| formula | case | functional | remark | initial-state O 1s binding-energy shift (relative to its element's mean in the defect-free film) [eV] | initial-state O 1s binding-energy shift (relative to the same atom without the defect) [eV] |
|---|---|---|---|---|---|
| a-InGaO (In:Ga = 1:2) | O atom (bonded to 4 In; 3.46 Å from the defect) at an O vacancy holding one H (charge -1; as H on metal; the missing O was bonded to 2 In and 2 Ga; nearest metals In at 1.8 Å, Ga at 2.0 Å, In at 2.1 Å, Ga at 2.5 Å and Ga at 3.7 Å) | DFT-r2SCAN | not checked against measurements; a learned potential made the glass; metals trap two of the electrons, and in HSE06 such forms are almost never as stable as charge +1; without the cell's charged background, about 0.2 eV higher per unit of positive charge; with the core hole its sign may differ | -0.30 | -0.23 |
| amorphous In-Ga oxide (In:Ga = 1:5) | O atom (bonded to 3 Ga; 3.88 Å from the defect) at interstitial H (charge +1; as a hydroxyl; nearest metals Ga at 2.3 Å, Ga at 2.6 Å, Ga at 2.8 Å, Ga at 2.8 Å and Ga at 2.8 Å) | DFT-r2SCAN | not checked against measurements; a learned potential made the glass; without the cell's charged background, about 0.2 eV higher per unit of positive charge; with the core hole its sign may differ | 0.48 | 0.08 |
| a-GaZnO (Ga:Zn = 1:5) | O atom (bonded to 4 Zn; 3.55 Å from the defect) at interstitial H (charge +1; as a hydroxyl; nearest metals Zn at 2.4 Å, Zn at 2.5 Å, Zn at 2.5 Å, Zn at 2.6 Å and Zn at 2.8 Å) | DFT-r2SCAN | not checked against measurements; a learned potential made the glass; includes a lasting rearrangement of the glass; without the cell's charged background, about 0.2 eV higher per unit of positive charge; with the core hole its sign may differ | 0.15 | 0.00 |
| a-GaZnO (Ga:Zn = 2:1) | O atom (bonded to 2 Ga and 1 Zn; 2.66 Å from the defect) at an O vacancy (charge 0; the missing O was bonded to 2 Ga and 1 Zn; nearest metals Ga at 1.4 Å, Ga at 1.7 Å, Zn at 2.1 Å, Ga at 3.5 Å and Ga at 3.8 Å) | DFT-r2SCAN | not checked against measurements; a learned potential made the glass; with the core hole its sign may differ | 0.29 | 0.18 |
| amorphous phase of In-Ga-Zn-O with 2:3:1 cation stoichiometry | O atom (neighbours In at 2.07 Å (which has 5 O), In at 2.13 Å (6 O), In at 2.15 Å (6 O), In at 2.54 Å (4 O); 3.6 Å from the defect) at an O vacancy holding one H (charge -1; as H on metal; the missing O was bonded to 1 In and 2 Ga; nearest metals Ga at 1.7 Å, In at 1.8 Å, Ga at 2.1 Å, Ga at 3.0 Å and Ga at 3.5 Å) | DFT-r2SCAN | not checked against measurements; a learned potential made the glass; the structure isn't a minimum in HSE06; metals trap two of the electrons, and in HSE06 such forms are almost never as stable as charge +1; includes a lasting rearrangement of the glass; without the cell's charged background, about 0.2 eV higher per unit of positive charge; with the core hole its sign may differ | -0.34 | -0.40 |
| a-GaZnO (Ga:Zn = 1:1) | O atom (bonded to 1 Ga and 3 Zn; 3.94 Å from the defect) at interstitial H (charge -1; as a hydroxyl; nearest metals Ga at 2.4 Å, Zn at 2.5 Å, Zn at 2.5 Å, Ga at 2.8 Å and Ga at 3.0 Å) | DFT-r2SCAN | not checked against measurements; a learned potential made the glass; metals trap two of the electrons; without the cell's charged background, about 0.2 eV higher per unit of positive charge; with the core hole its sign may differ | 0.36 | 0.08 |
| amorphous In-Zn oxide (In:Zn = 2:1) | O atom (neighbours In at 2.11 Å (which has 6 O), In at 2.11 Å (4 O), In at 2.12 Å (5 O), In at 2.44 Å (6 O); 2.63 Å from the defect) at interstitial H (charge -1; as H on metal; nearest metals In at 1.8 Å, In at 1.9 Å, In at 3.0 Å, In at 3.4 Å and Zn at 3.7 Å) | DFT-r2SCAN | not checked against measurements; a learned potential made the glass; usually not the lowest form at this charge; includes a lasting rearrangement of the glass; without the cell's charged background, about 0.2 eV higher per unit of positive charge; with the core hole its sign may differ | 0.11 | 0.50 |
| amorphous In-Ga-Zn oxide (In:Ga:Zn = 3:2:1) | O atom (bonded to 1 In, 1 Ga and 2 Zn; 3.67 Å from the defect) at interstitial H (charge +1; as a hydroxyl; nearest metals Ga at 2.2 Å, Ga at 2.4 Å, Zn at 2.5 Å, In at 3.0 Å and In at 3.0 Å) | DFT-r2SCAN | not checked against measurements; a learned potential made the glass; without the cell's charged background, about 0.2 eV higher per unit of positive charge; with the core hole its sign may differ | 0.51 | 0.07 |
| amorphous phase of In-Ga-Zn-O with 1:1:4 cation stoichiometry | O atom (bonded to 2 In and 1 Ga; 3.15 Å from the defect) at an O vacancy holding one H (charge +1; as H on metal; the missing O was bonded to 1 In and 3 Zn; nearest metals Zn at 1.8 Å, Zn at 1.8 Å, Zn at 2.0 Å, In at 2.4 Å and Ga at 3.6 Å) | DFT-r2SCAN | not checked against measurements; a learned potential made the glass; without the cell's charged background, about 0.2 eV higher per unit of positive charge; with the core hole its sign may differ | -0.27 | 0.14 |
| a-InGaO (In:Ga = 2:1) | O atom (bonded to 4 In; 3.82 Å from the defect) at an O vacancy holding one H (charge -1; as H on metal; the missing O was bonded to 2 In and 1 Ga; nearest metals Ga at 1.5 Å, In at 2.0 Å, In at 2.6 Å, In at 3.2 Å and Ga at 3.2 Å) | DFT-r2SCAN | not checked against measurements; a learned potential made the glass; it may ionize in a larger cell; metals trap two of the electrons, and in HSE06 such forms are almost never as stable as charge +1; without the cell's charged background, about 0.2 eV higher per unit of positive charge; with the core hole its sign may differ | -0.01 | -0.06 |
| glassy Ga2O3 | O atom (bonded to 3 Ga; 3.11 Å from the defect) at an O vacancy holding one H (charge +1; as H on metal; the missing O was bonded to 3 Ga; nearest metals Ga at 1.7 Å, Ga at 1.9 Å, Ga at 2.8 Å, Ga at 2.9 Å and Ga at 3.2 Å) | DFT-r2SCAN | not checked against measurements; a learned potential made the glass; without the cell's charged background, about 0.2 eV higher per unit of positive charge; with the core hole its sign may differ | 0.17 | 0.40 |
| a-InZnO (In:Zn = 5:1) | O atom (bonded to 3 In and 1 Zn; 3.52 Å from the defect) at interstitial H (charge -1; as H on metal; nearest metals Zn at 1.7 Å, In at 1.9 Å, In at 2.3 Å, In at 3.1 Å and In at 3.4 Å) | DFT-r2SCAN | not checked against measurements; a learned potential made the glass; usually not the lowest form at this charge; without the cell's charged background, about 0.2 eV higher per unit of positive charge; with the core hole its sign may differ | 0.08 | -0.08 |
| amorphous phase of In-Ga-Zn-O with 2:1:3 cation stoichiometry | O atom (bonded to 1 In, 1 Ga and 2 Zn; 2.86 Å from the defect) at interstitial H (charge -1; as H on metal; nearest metals In at 1.8 Å, Ga at 1.9 Å, Zn at 2.5 Å, Zn at 3.2 Å and In at 3.3 Å) | DFT-r2SCAN | not checked against measurements; a learned potential made the glass; usually not the lowest form at this charge; includes a lasting rearrangement of the glass; without the cell's charged background, about 0.2 eV higher per unit of positive charge; with the core hole its sign may differ | 0.24 | 0.00 |
| amorphous InGaZnO4 (cooled at 270 K/ps) | O atom (bonded to 1 In, 1 Ga and 1 Zn; 3.41 Å from the defect) at interstitial H (charge +1; as a hydroxyl; nearest metals Zn at 2.6 Å, In at 2.6 Å, In at 2.7 Å, Zn at 2.9 Å and Ga at 3.2 Å) | DFT-r2SCAN | not checked against measurements; a learned potential made the glass; includes a lasting rearrangement of the glass; without the cell's charged background, about 0.2 eV higher per unit of positive charge; with the core hole its sign may differ | -0.11 | 0.17 |
| amorphous In-Ga-Zn oxide (In:Ga:Zn = 1:3:6) | O atom (bonded to 1 Ga and 2 Zn; 3.65 Å from the defect) at an O vacancy holding one H (charge -1; as H on metal; the missing O was bonded to 1 Ga and 3 Zn; nearest metals Zn at 1.5 Å, Ga at 1.7 Å, Zn at 2.0 Å, Zn at 2.3 Å and Ga at 3.5 Å) | DFT-r2SCAN | not checked against measurements; a learned potential made the glass; metals trap two of the electrons, and in HSE06 such forms are almost never as stable as charge +1; without the cell's charged background, about 0.2 eV higher per unit of positive charge; with the core hole its sign may differ | -0.21 | -0.01 |
| a-GaZnO (Ga:Zn = 5:1) | O atom (bonded to 2 Ga and 1 Zn; to 3 Ga and 1 Zn without the defect; 1.33 Å from the defect) at an O vacancy (charge +2; the missing O was bonded to 3 Ga and 1 Zn; nearest metals Ga at 1.9 Å, Ga at 2.3 Å, Zn at 2.5 Å, Ga at 2.8 Å and Ga at 3.0 Å) | DFT-r2SCAN | not checked against measurements; a learned potential made the glass; includes a lasting rearrangement of the glass; without the cell's charged background, about 0.2 eV higher per unit of positive charge; with the core hole its sign may differ | 0.42 | 0.58 |
| amorphous In-Zn oxide (In:Zn = 1:3) | O atom (bonded to 1 In and 2 Zn; 2.47 Å from the defect) at interstitial H (charge -1; as H on metal; nearest metals Zn at 1.6 Å, Zn at 1.7 Å, In at 3.0 Å, Zn at 3.0 Å and In at 3.1 Å) | DFT-r2SCAN | not checked against measurements; a learned potential made the glass; the structure isn't a minimum in HSE06; usually not the lowest form at this charge; without the cell's charged background, about 0.2 eV higher per unit of positive charge; with the core hole its sign may differ | -0.48 | -0.24 |
| amorphous phase of In-Ga-Zn-O with 1:4:1 cation stoichiometry | O atom (bonded to 1 In and 2 Ga; 1.86 Å from the defect) at interstitial H (charge +1; as a hydroxyl; nearest metals Ga at 2.4 Å, Ga at 2.4 Å, Ga at 2.7 Å, In at 3.1 Å and Ga at 3.1 Å) | DFT-r2SCAN | not checked against measurements; a learned potential made the glass; without the cell's charged background, about 0.2 eV higher per unit of positive charge; with the core hole its sign may differ | 0.50 | 0.42 |
| amorphous In-Ga oxide (In:Ga = 1:1) | O atom (bonded to 1 In and 2 Ga; 2.39 Å from the defect) at interstitial H (charge +1; as a hydroxyl; nearest metals In at 2.5 Å, Ga at 2.5 Å, Ga at 2.7 Å, Ga at 3.1 Å and Ga at 3.1 Å) | DFT-r2SCAN | not checked against measurements; a learned potential made the glass; includes a lasting rearrangement of the glass; without the cell's charged background, about 0.2 eV higher per unit of positive charge; with the core hole its sign may differ | -0.36 | -0.02 |
| amorphous phase of In-Ga-Zn-O with 2:1:2 cation stoichiometry | O atom (bonded to 1 In, 1 Ga and 1 Zn; 3.12 Å from the defect) at interstitial H (charge -1; as a hydroxyl; nearest metals Zn at 2.5 Å, In at 2.8 Å, In at 3.0 Å, In at 3.1 Å and Zn at 3.2 Å) | DFT-r2SCAN | not checked against measurements; a learned potential made the glass; metals trap two of the electrons, and in HSE06 such forms are almost never as stable as charge +1; without the cell's charged background, about 0.2 eV higher per unit of positive charge; with the core hole its sign may differ | -0.42 | 0.12 |
| amorphous phase of In-Ga-Zn-O with 1:2:1 cation stoichiometry | O atom (bonded to 1 In, 2 Ga and 1 Zn; 3.01 Å from the defect) at an O vacancy holding one H (charge -1; as H on metal; the missing O was bonded to 1 In and 2 Ga; nearest metals Ga at 1.9 Å, Ga at 1.9 Å, Zn at 3.0 Å, Ga at 3.1 Å and Ga at 3.2 Å) | DFT-r2SCAN | not checked against measurements; a learned potential made the glass; it may ionize in a larger cell; metals trap two of the electrons, and in HSE06 such forms are almost never as stable as charge +1; includes a lasting rearrangement of the glass; without the cell's charged background, about 0.2 eV higher per unit of positive charge; with the core hole its sign may differ | 0.88 | 0.08 |
| glassy In2O3 | O atom (bonded to 4 In; 3.65 Å from the defect) at interstitial H (charge -1; as H on metal; nearest metals In at 1.8 Å, In at 2.0 Å, In at 3.1 Å, In at 3.2 Å and In at 3.2 Å) | DFT-r2SCAN | not checked against measurements; a learned potential made the glass; usually not the lowest form at this charge; without the cell's charged background, about 0.2 eV higher per unit of positive charge; with the core hole its sign may differ | -0.33 | 0.06 |
| amorphous In-Zn oxide (In:Zn = 1:5) | O atom (bonded to 2 In and 3 Zn; 3.83 Å from the defect) at interstitial H (charge -1; as a hydroxyl; nearest metals Zn at 2.3 Å, Zn at 2.3 Å, Zn at 2.6 Å, In at 2.6 Å and In at 2.6 Å) | DFT-r2SCAN | not checked against measurements; a learned potential made the glass; metals trap two of the electrons, and in HSE06 such forms are almost never as stable as charge +1; without the cell's charged background, about 0.2 eV higher per unit of positive charge; with the core hole its sign may differ | 0.37 | 0.05 |
| amorphous phase of In-Ga-Zn-O with 2:1:1 cation stoichiometry | O atom (bonded to 3 In and 1 Zn; to 3 In without the defect; 3.55 Å from the defect) at interstitial H (charge -1; as a hydroxyl; nearest metals In at 2.4 Å, Ga at 2.5 Å, In at 2.8 Å, In at 2.8 Å and In at 3.2 Å) | DFT-r2SCAN | not checked against measurements; a learned potential made the glass; it may ionize in a larger cell; metals trap two of the electrons, and in HSE06 such forms are almost never as stable as charge +1; includes a lasting rearrangement of the glass; without the cell's charged background, about 0.2 eV higher per unit of positive charge; with the core hole its sign may differ | -0.06 | 0.38 |
| amorphous phase of In-Ga-Zn-O with 5:1:6 cation stoichiometry | O atom (bonded to 1 In and 3 Zn; 3.26 Å from the defect) at an O vacancy with one H 2.1 Å away (charge -1; as H on metal; the missing O was bonded to 2 In and 2 Zn; the metals nearest to the vacant site are In at 1.4 Å, Zn at 2.2 Å, Zn at 2.6 Å, Zn at 2.7 Å and In at 2.7 Å) | DFT-r2SCAN | not checked against measurements; a learned potential made the glass; the structure isn't a minimum in HSE06; it may ionize in a larger cell; metals trap two of the electrons, and in HSE06 such forms are almost never as stable as charge +1; without the cell's charged background, about 0.2 eV higher per unit of positive charge; with the core hole its sign may differ | -0.10 | 0.09 |
| amorphous phase of In-Ga-Zn-O with 1:1:2 cation stoichiometry | O atom (bonded to 1 Ga and 2 Zn; to 1 In, 1 Ga and 2 Zn without the defect; 2.68 Å from the defect) at an O vacancy holding one H (charge +1; as H on metal; the missing O was bonded to 1 In and 2 Zn; nearest metals Zn at 1.9 Å, Zn at 1.9 Å, In at 2.8 Å, Ga at 3.2 Å and Ga at 3.4 Å) | DFT-r2SCAN | not checked against measurements; a learned potential made the glass; without the cell's charged background, about 0.2 eV higher per unit of positive charge; with the core hole its sign may differ | 0.16 | -0.09 |
| a-InZnO (In:Zn = 1:2) | O atom (bonded to 4 In; 3.97 Å from the defect) at an O vacancy holding one H (charge +1; as H on metal; the missing O was bonded to 2 In and 2 Zn; nearest metals Zn at 1.9 Å, In at 2.0 Å, Zn at 2.3 Å, In at 2.4 Å and Zn at 3.3 Å) | DFT-r2SCAN | not checked against measurements; a learned potential made the glass; without the cell's charged background, about 0.2 eV higher per unit of positive charge; with the core hole its sign may differ | -0.33 | 0.03 |